Calculations on the reaction Mo(PF3)6(g) + 18 HCOOH(g) → Mo(s) + 18 CO2(g) + 6 PH3(g) + 18 HF(g) with rev-vdW-DF2 (remark: this method missed its lab check, putting depositions too far uphill) yield an electronic reaction energy of 11.74 eV, a reaction free energy with each gas at 1 bar (200 °C) of -5.48 eV, a reaction free energy with each gas at 1 bar (300 °C) of -8.58 eV and a reaction free energy with each gas at 1 bar (400 °C) of -11.70 eV.
Calculations on a Zr atom (in C8H26N4Zr; bonded to 4 N, and to 3 O of the surface) of reacted Zr(NMe2)4 (turned into C8H26N4Zr (with H2 from the slab, on O)) on 4H-SiC(0001) surface with one OH bonded to each topmost Si atom (adsorbed at an areal density of 1.02/nm²) with r2SCAN+rVV10 (remark: an idealized termination; other products may be lower) yield a shortest bond length Zr-N of 2.07 Å, a longest bond length Zr-N of 2.58 Å, a shortest bond length Zr-O (to the surface) of 2.06 Å, a longest bond length Zr-O (to the surface) of 2.77 Å and a height above the adsorbate-free surface's top heavy atom of 1.7 Å.
Calculations on a H_i center in h-boron nitride in P6_3/mmc (at the measured lattice, charge 0, spin 1/2, about C3v symmetry, nucleus: N with 3 B at 1.45 Å, 2.0 Å from the atom with the most spin) with r2SCAN on HSE06 geometries (remark: this charge is never the stable one) yield a quadrupole coupling eQVzz/h of ¹⁴N of 0.30 MHz and a net spin on the atom (in its Voronoi cell) of 0.087 electrons.
Calculations on the reaction CH3C(O)NC* → CH3CO* + CN* on Rh(111) with harmonic transition-state theory on RPBE//rev-vdW-DF2 yield a log10 of the forward rate constant in s⁻¹ (200 °C) of -1.2, a log10 of the forward rate constant in s⁻¹ (300 °C) of 1.1, a log10 of the forward rate constant in s⁻¹ (400 °C) of 2.8 and a log10 of the backward rate constant in s⁻¹ (300 °C, per site at unit coverages) of 4.2.
Calculations on a Ta_i center in ordered In0.125Al0.875N in Cm (chemically ordered alloy, μ_Ta − μ_Ta(element) = -3.05 eV) with r2SCAN with HSE06 band edges (remark: a lower state may be missing; not checked against measurements) yield a formation energy with Fermi level at valence band top (charge +2) of 5.86 eV, a formation energy with Fermi level at valence band top (charge +1) of 9.36 eV, a formation energy with Fermi level at valence band top (charge 0) of 12.96 eV, a formation energy with Fermi level at valence band top (charge -1) of 17.59 eV and a formation energy with Fermi level at valence band top (charge -2) of 22.46 eV.
Calculations on the aqueous cleavage of the Hf-O bond of HfF3-OSi(OH)3 (a cluster model of a silicate of Hf) by H3PO4 (3 further explicit waters, etchant at 1 mol/L, a path on which the metal first binds the new group) with LC-ωPBE-D3(BJ)/SMD//B3LYP-D4 (remark: this method missed its lab check; no saddle was found, so a constrained structure stands in for it; includes the metal's uptake of water; the metal may hold too few waters; forms with a further bridge, which can be much lower, were left out) yield a Gibbs energy of the first transition state relative to the separated reactants (Hf-O forms, 25 °C) of -28.0 kJ/mol and a Gibbs energy of the fourth transition state relative to the separated reactants (Hf-O breaks, 25 °C) of -36.0 kJ/mol.
With r2SCAN-D4//ωB97X-D3(BJ), we obtain for the reaction (CF3CO)2O(g) + e⁻ → CF3C(O)OC(O)CF2⁺(g, rearranged) + F⁻(g) + e⁻ (parent molecule: trifluoroacetic anhydride) (remark: not checked against measurements) a thermochemical threshold energy at 0 K of 9.59 eV.
With hybrid DFT (HSE06), we obtain for a stack of amorphous SiO2 between TiN(001) electrodes with 1.7 more O per nm² (remark: one small model of the interface) a number of Bader electrons gained by the electrode per interface area of -2.30 per nm².
With HISS, we obtain for a Cu_Hf center in ordered Hf0.5Zr0.5O2 in Pc (total spin moment of 4 μB in the +1 charge state and 3 μB in the 0 charge state) (remark: one charge is never the lowest (negative U); the same atoms are lower as another defect; the spin is unsure; such values missed their lab check) an emission width at 0 K (electron capture at charge +1) of 0.48 eV.
With r2SCAN+rVV10, we obtain for Si(110), each top Si atom capped by one H, after adsorption of 0.8 HF nm⁻² (1.25 nm² supercell) (remark: a rebuilt layer, which a real surface needn't reach; this method missed its lab check on level shifts) a shift of the vacuum level from the unmodified surface (against the potential deep in the slab) of 0.31 eV.
With DFT (r2SCAN), we obtain for P21/c Hf0.5Zr0.5O2 co-doped with 6.25% Al and 3.12% Si on the cation sublattice, charge-compensated by vacancies on 1.56% of O sites (zero stress, one Zr15Hf14Al2SiO63 special quasirandom structure (SQS)) a mean static permittivity (at fixed strain) of 18.2, a lowest principal static permittivity (at fixed strain) of 15.5, a middle principal static permittivity (at fixed strain) of 18.6 and a highest principal static permittivity (at fixed strain) of 20.5.
With r2SCAN + spin-orbit coupling, we obtain for In4PdSr in Cmcm (r2SCAN cell and atomic positions, with b > c > a) a ballistic conductance per area (across the (001) plane) of 0.399 ×10¹⁵ S/m², a ballistic conductance per area (across the (100) plane) of 0.516 ×10¹⁵ S/m², a ballistic conductance per area (across the (010) plane) of 0.363 ×10¹⁵ S/m², a ballistic conductance per area (across the (110) plane) of 0.510 ×10¹⁵ S/m², a ballistic conductance per area (across the (101) plane) of 0.483 ×10¹⁵ S/m² and a ballistic conductance per area (across the (011) plane) of 0.406 ×10¹⁵ S/m².